## shorted MFM stack of RuAl(110)/o-Hf0.5Zr0.5O2(001) (Pca21)/RuAl(110), 8 cation planes thick, ordered alloy, CsCl-type RuAl strained to fit the film, abrupt single-domain model, polarization counted from cubic fluorite, with 1 O added for each outermost cation at its top interface
r²SCAN+rVV10 results
remark: not checked against measurements; an electrode reconstructed; such voltages were far off in lab checks, mostly with the wrong sign
built-in bias V_bi (TE minus BE electron barrier, D = 0): -0.08 V

## bare Mo(110), Se atom (bonded to 2 H, and to 2 Mo of the surface) of intact adsorbed H2Se, coverage 0.89 per nm²
r²SCAN+rVV10 results
remark: at best metastable, as a reacted form is lower
d_Se-H: 1.50 angstrom
Se–Mo bond length to the surface: 2.59 angstrom
height z (z = 0 at the top heavy atom of the adsorbate-free surface): 2.2 angstrom

## amorphous SiOCN with 11% H (modelled as Si40O40N18C10H14), reaction Si-N + CH3OH → Si-OCH3 + H-N of one molecule with one Si-N bond, at one 1.74 Å bond picked as typical, with the attacked Si bonded to 2 O and 2 N, and the leaving N to 3 Si at angles of 107° and 124° to the bond, at the transition state
r²SCAN+rVV10 results
remark: the glass is a bond-switching model
imaginary frequency ν‡ with the rest of the glass network frozen: 663 1/cm
separation between the Si under attack and the departing N: 1.97 angstrom
Si–O distance (attacked atom to the molecule's O): 1.92 angstrom
distance of the transferred hydrogen atom from the molecule's oxygen atom: 1.21 angstrom
distance between the leaving-group nitrogen and the transferring hydrogen: 1.23 angstrom

## interstitial carbon close to the interface of nitridated SiO2 on the polar faces of 4H-SiC, 0.6 Å into the amorphous SiO2 from interface 2, the C face, (000-1), of 4H-SiC against nitrided SiO2, bonded to 1 N + 1 O + 1 Si at charge +2, bonded to 1 N + 1 O + 2 Si at charge -2
r²SCAN results
remark: one site in one model; one charge is only metastable; includes a wider rearrangement of the stack; the same calculation in HSE06 missed its lab check
ε(+2/0) − E_VBM, 4H-SiC: -0.60 eV
ε(-1/-2) − E_VBM, 4H-SiC: 3.11 eV

## baddeleyite (O2Zr), interstitial hydrogen atom adjacent to substitutional lanthanum on the zirconium site, charge 0
r²SCAN results
remark: such values missed their lab check
initial-state shift in O 1s core-electron binding energy (ΔCEBE) from its perfect-crystal value, for a single atom 3.2 Å from the defect center: -0.10 eV
initial-state shift in O 1s core-electron binding energy (ΔCEBE) from its perfect-crystal value, for a single atom 3.4 Å from the defect center: -0.24 eV
initial-state shift in O 1s core-electron binding energy (ΔCEBE) from its perfect-crystal value, for a single atom 3.5 Å from the defect center: 0.07 eV
initial-state shift in O 1s core-electron binding energy (ΔCEBE) from its perfect-crystal value, for a single atom 3.7 Å from the defect center: 0.00 eV
initial-state shift in O 1s core-electron binding energy (ΔCEBE) from its perfect-crystal value, for a single atom 3.9 Å from the defect center: -0.18 eV
initial-state shift in O 1s core-electron binding energy (ΔCEBE) from its perfect-crystal value, for a single atom 4.6 Å from the defect center: 0.18 eV

## wurtzite AlN (No. 186), substitutional arsenic on the aluminum site, net spin 1 μB at charge -1 and 0 μB at charge -2
DD-r²SCAN results
remark: one charge is never the lowest (negative U)
ε(-1/-2) − E_v: 5.02 eV
E_c − ε(-1/-2): 1.62 eV

## CN4Si2 (No. 41), substitutional beryllium on the carbon site, with the pure elements as reservoirs
rev-vdW-DF2 with HSE06 band edges results
remark: not converged with the cell's size; not checked against measurements
formation energy for E_F in the middle of the band gap: 1.94 eV
stable charge state q at midgap E_F: -2 e

## aqueous-phase hydrolysis of the Mo-O linkage by water in the MoO2(OH)-OMoO2OH cluster representing MoO3, 1 further explicit water, in pure water, hydrolysis
r²SCAN-D4/SMD//B3LYP-D4 results
remark: this method missed its lab check; includes the metal's uptake of water; the metal may hold too few waters; forms with a further bridge, which can be much lower, were left out
Gibbs free energy of the reactant complex relative to the separated reactants at 25 °C: -6.4 kJ/mol
Gibbs energy of the transition state relative to the separated reactants (Mo-O breaks and 2 H transfers, 25 °C): 17.9 kJ/mol
Gibbs free energy of the product complex relative to the separated reactants at 25 °C: 8.9 kJ/mol

## amorphous Ga-Zn oxide (Ga:Zn = 1:2), Ga atom (with a share of the trapped electrons; neighbours O at 1.90, 1.90, 2.08 and 2.12 Å; nearest metal Zn at 2.85 Å; 1.8 Å from the defect) at an O vacancy (charge 0; the missing O was bonded to 1 Ga and 3 Zn; nearest metals Zn at 1.6 Å, Zn at 1.7 Å, Ga at 1.8 Å, Zn at 2.3 Å and Zn at 3.5 Å)
HSE06 ΔSCF on r²SCAN geometries results
remark: not checked against measurements; a learned potential made the glass
E_B(Ga 2p) − ⟨E_B(Ga 2p, defect-free film)⟩: 0.05 eV

## otherwise H-covered Si(110), reaction SiHCl3(g) → SiCl3* + H* (dissociative adsorption) at two top atoms that face each other across a trough (bare Si and bare Si), 1.25 nm² cell
rev-vdW-DF2//r²SCAN+rVV10 results
remark: r2SCAN+rVV10 missed its lab check on barriers
activation barrier relative to the adsorbed state: 0.11 eV
relative energy of the transition state (zero = separated reactants): -0.19 eV
backward reaction barrier: 2.14 eV
ΔE‡_overall, largest rise from any state to a subsequent one: 0.11 eV

## zinc-blende GaP (No. 216), gallium vacancy defect adjacent to substitutional oxygen on the phosphorus site, charge -1, spin 1/2, about C1 symmetry, nucleus: P with 3 Ga at 2.32 to 2.36 Å, 3.44 Å from the atom with the most spin
r²SCAN on HSE06 geometries results
remark: the isotropic part lacks core polarization
A_iso(³¹P): 467 MHz
dipolar ³¹P hyperfine coupling T (A∥ = A_iso + 2T): 89.0 MHz

## MgF2(110), ligand transfer F* + SiCl3(CH3) → Cl* + SiFCl2(CH3), which hands Cl to a top Mg atom (originally bonded to 5 F), 1.58 nm² cell
transition-state theory on HSE06-D3(BJ)//r²SCAN+rVV10 results
remark: r2SCAN+rVV10 missed its lab check on barriers
log10 of the rate in s⁻¹ at which a free site reacts over the barrier with the gas at 1 Torr, 150 °C: 1.5
log10 of the rate in s⁻¹ at which a free site reacts over the barrier with the gas at 1 Torr, 250 °C: 1.3
log10 of the rate in s⁻¹ at which a free site reacts over the barrier with the gas at 1 Torr, 350 °C: 1.2
log10 of the rate coefficient in s⁻¹ for crossing the activation barrier from the adsorbed state, 150 °C: 1.9
log10 of the rate coefficient in s⁻¹ for crossing the activation barrier from the adsorbed state, 250 °C: 3.8
log10 of the rate coefficient in s⁻¹ for crossing the activation barrier from the adsorbed state, 350 °C: 5.1

## bare tetragonal W2N(001), of the β-Mo2N type, ordered monolayer of the amine C4H11N (R-NH2 → RNH2*, R = butyl)
r²SCAN+rVV10 on rev-vdW-DF2 geometries results
remark: this kind of calculation missed its lab check
most favorable packing density by energy per molecule (3.64 or 5.46): 3.64 molecules/nm²

## hydroxylated MgO(111) substrate with 13.1 × 10¹⁴ bridging OH groups/cm², surface O atom (bonded to 3 Mg, and to W of the adsorbate; 0.4 Å above the adsorbate-free surface's top heavy atom) beside intact adsorbed WF6, coverage 1.09 per nm²
HSE06 ΔSCF on r²SCAN+rVV10 geometries results
remark: its lab check passed, but had no case like this; at best metastable, as a reacted form is lower; a bond of the surface opens
BE(O 1s) relative to E_vac of the surface prior to adsorption (single-line experimental calibration): 533.75 eV
E_B(O 1s) − E_B(substrate O 1s): 1.66 eV

## wurtzite ZnO (P63mc), Sc on Zn's site, in its lowest form at each charge
HSE results
remark: not checked against measurements
change in defect formation energy at -1.5% volumetric strain under hydrostatic deformation, charge state +1, Fermi level at the VBM: 80 meV
change in defect formation energy at +1.5% volumetric strain under hydrostatic deformation, charge state +1, Fermi level at the VBM: -78 meV
formation energy at -2% (001) biaxial strain relative to the unstrained crystal, charge state +1, Fermi level at the valence band maximum: 169 meV
formation energy at +2% (001) biaxial strain relative to the unstrained crystal, charge state +1, Fermi level at the valence band maximum: -191 meV
change in defect formation energy at -1% strain under uniaxial stress along [100], charge state +1, Fermi level at the VBM: 42 meV
change in defect formation energy at +1% strain under uniaxial stress along [100], charge state +1, Fermi level at the VBM: -10 meV

## elementary step Al(N(CH3)2)3* → Al(N(CH3)2)2* + N(CH3)2* on a CO-precovered (8.5 nm⁻²) Al/Ni-terminated NiAl(110) slab, 1.64 nm² cell
optB88-vdW//rev-vdW-DF2 results
remark: the same calculation in rev-vdW-DF2 missed its lab check on clean surfaces' barriers; the surface itself rearranges; any barrier to entering the layer is left out
E_a,app (from the gas-phase reactant): -0.16 eV